Computed values

compound  space group  case  functional  remark  result
Zn3S2Se  I-4m2, No. 119  -  WC  -  hole conductivity effective mass (directional harmonic mean) 0.318 m_0
Na2Ca2AsSb  P4mm, No. 99  -  DFT (PBE)  doubtful  hole conductivity effective mass (directional harmonic mean) 1.680 m_0
InScN2  P3m1  -  DFT (PBE)  doubtful  hole conductivity effective mass (directional harmonic mean) 0.602 m_0
SnSiO4  P21/c, No. 14  +1.2% biaxial strain parallel to (001)  DFT (PBEsol)  -  hole conductivity effective mass (directional harmonic mean) 1.439 m_0; energy relative to the unstrained structure 3.106 meV per atom; mean biaxial stress (tension positive) 4.516 GPa
ZnCdSe2  P3m1  +2.4% biaxial strain in the (0001) plane  DFT (r2SCAN)  -  hole conductivity effective mass (directional harmonic mean) 0.295 m_0
Sc3InN4  Cmmm, No. 65  -  WC  -  hole conductivity effective mass (directional harmonic mean) 0.428 m_0
SnSi5  P21/m  +2% biaxial strain in the (001) plane, other dimensions held  DFT (PBEsol)  doubtful: the gap is so narrow that the bands may be inverted  hole conductivity effective mass (directional harmonic mean) 0.231 m_0
In3GaP4  R3m, No. 160  +1.5% uniaxial strain parallel to [0001]  DFT (PBEsol)  -  hole conductivity effective mass (directional harmonic mean) 0.121 m_0; energy relative to the unstrained structure 1.940 meV per atom; tension-positive uniaxial stress 1.773 GPa
GaAlP2  P-4m2, No. 115  -1.6% biaxial strain parallel to (100)  RPBE+D3  -  hole conductivity effective mass (directional harmonic mean) 0.290 m_0; energy relative to the unstrained structure 5.962 meV per atom; mean biaxial stress (tension positive) -2.874 GPa
In3BN4  P3m1, No. 156  -  SCAN  -  hole conductivity effective mass (directional harmonic mean) 0.167 m_0
Pb2ZrTiO6 (PZT 50/50)  Pmm2, No. 25  -0.8% biaxial strain parallel to (001)  WC  doubtful  hole conductivity effective mass (directional harmonic mean) 0.499 m_0
Cu2InScO4  P-31m, No. 162  -  PBE+U  -  hole conductivity effective mass (directional harmonic mean) 1.938 m_0